Simulation summary

formula	space group	system	method	remark	result
WRu	#194	spin-paired calculation	r2SCAN	-	atomic volume 14.7 A^3/atom
Zn2FeScO5	#164	-	r2SCAN+U	-	atomic volume 11.6 A^3/atom
MnFeCo	#164	-	r2SCAN	-	bulk modulus B0 146 GPa
LuAl3O6	#14	-	r2SCAN	-	ρ_calc 6.16 g/cm3; formation energy ΔEcp relative to the most competing phases 35 meV per atom; cohesive energy per atom 6.65 eV/atom
SrAu5Al2As	#123	-	r2SCAN	-	atomic volume 23.1 A^3/atom
SnGe	#11	-	r2SCANh	-	atomic volume 28.4 A^3/atom
Sc6Ge	#176	-	r2SCAN	-	ΔHf -0.19 eV/atom
Ni3Pd2Cu	#123	(102) slab	r2SCAN	-	work function Φ 4.64 eV
La2WN4	Aea2	no spin	r2SCAN	-	ΔHf -1.36 eV/atom
CuV2S4	#216	-	PBEsol	the magnetic order is undecided	magnetization M 0.00 Bohr magnetons per atom
FeScAlVN4	#7	-	r2SCAN	-	ρ_calc 4.69 g/cm3; formation energy ΔEcp relative to the most competing phases 122 meV per atom; cohesive energy per atom 5.72 eV/atom; DOS at the Fermi level 0.22 per eV per atom
SrPrTc2O5N	#23	-	r2SCAN	-	ΔHf -2.24 eV/atom